Computed values

[r²SCAN] Ga₃AuSr₂ in No. 25: computed SOC-corrected band gap = 0.00 eV